| crystal | system | method | remark | result |
|---|---|---|---|---|
| F on N's site with added H near the interface of Al2O3 on GaN(0001) | 0.4 Å from the Al₂O₃/Ga-face GaN(0001) interface (interface 1), on the GaN side | hybrid DFT (HSE06) | one site in one model; not checked against measurements | ΔE(passivation) with H₂ molecules as the source or sink of atoms, for ε_F at midgap in GaN (negative values exothermic) 0.31 eV |
| V_O with 2 added H near the a-Al₂O₃/a-SiO₂ interface | 2.6 angstroms inside the Al₂O₃ (amorphous) from interface 1 | DFT (r2SCAN) | one site in one model; the passivant doesn't stay bonded at the defect; includes a wider rearrangement of the stack; not checked against measurements | passivation reaction energy referenced to H₂ molecules, with the Fermi level at mid-gap of amorphous Al₂O₃ (negative = exothermic) -0.94 eV |